{"formula": "GaAsO4", "sg": "C2221", "xc": "HSE06", "smallest HSE06 direct gap between the first and second conduction bands near the band edge (up to 5 eV) [eV]": 2.70}
{"formula": "Sr4Ta2Nb4O13", "sg": "I4/mmm, #139", "case": "no spin", "xc": "r²SCAN", "density [g cm⁻³]": 6.89, "cohesive energy (E_coh) [eV/atom]": 6.63, "density of states at the Fermi level [per eV per atom]": 0.142}